DFT (PBEsol) predicts that the (110) surface of MgRuIrSn (F-43m) (6.7 Å film) has a work function φ of 4.53 eV.
DFT (r2SCAN) gives a neutral Ga vacancy (3-fold site) in La2Cu3Ga6 (P31m) (33-atom cell, from the pure elements) a formation energy of 1.91 eV.
r²SCAN+SOC predicts that the (101̄0) face of BaIrGa₂ (R3̄m, no. 166) (12.3 Å thick) (remark: doubtful: it includes the strain energy of another functional's geometry) has a surface energy σ of 1.12 J/m2.
DFT (r2SCAN) gives the (110) face of YSc₂Al (P4mm, no. 99) (11.7 Å thick) an average nearest-neighbor distance of 3.012 Å, a slab thickness d between the centres of the outermost atoms of 9.780 Å and a closest atom–atom distance of 2.856 Å.
DFT (r2SCAN) gives a neutral lead interstitial (Pbᵢ) in Zr₅Pb₃Se (P6₃/mcm, no. 193) (cell size N_atoms = 36) a maximum displacement of a host atom from its unrelaxed position of 2.429 Å.
DFT (PBEsol) gives niobium-site germanium (GeNb) in ζ-niobium(V) oxide (1 of 8 replaced) a substitution energy E_sub of 6.05 eV.
hybrid DFT (HSE06) gives the (112̄0) face of ScZrSnC (P6̄m2, no. 187) (5.0 Å thick) (remark: doubtful: it includes the strain energy of another functional's geometry) a surface energy σ of 1.90 J/m2.
DFT (PBEsol) gives bromine-site selenium (SeBr) (5-fold site) in CsBeBr₃ (C2/m, no. 12) (1 of 24 replaced) a total magnetic moment per cell of 1 μB and a max. atomic spin moment ms of 0.407 μB.